{"compound": "c-silicon", "system": "(N_Si–Se_Si) defect complex, ground-state structure at each charge state q", "method": "HSE06 hybrid DFT", "hydrostatic strain-induced shift in formation energy for charge state q = +1 at ΔV/V = -1.5%, with EF at the valence band maximum [meV]": -156, "hydrostatic strain-induced shift in formation energy for charge state q = +1 at ΔV/V = +1.5%, with EF at the valence band maximum [meV]": 147, "strain-induced change in formation energy of the defect in charge state +1 with the Fermi level at the valence band maximum, most favourable orientation, (001) biaxial strain of -2% [meV]": -195, "strain-induced change in formation energy of the defect in charge state +1 with the Fermi level at the valence band maximum, most favourable orientation, (001) biaxial strain of +2% [meV]": 390, "strain-induced shift in formation energy for the lowest-energy defect orientation, uniaxial stress along [110], -1% strain, q = +1, EF = E_VBM [meV]": -74, "strain-induced shift in formation energy for the lowest-energy defect orientation, uniaxial stress along [110], +1% strain, q = +1, EF = E_VBM [meV]": 9}